Simulation summary

Task: estimate the PBEsol result for AlAuHf (F-43m, cubic).
Answer: lowest optical phonon at the zone centre (negative if imaginary) 163.4 cm⁻¹ and birefringence (extraordinary less ordinary index) 0.000

Q: What does PBEsol+DMFT give for Al2CuCo3 (P4mm, tetragonal) (biaxial ε_∥ = +1.5%, (001) plane)?
A: The largest lasting moment of a d shell in the paramagnet is 0.644 μB, the largest instantaneous moment of a d shell is 1.503 μB and the mass enhancement of the quasiparticles is 2.077.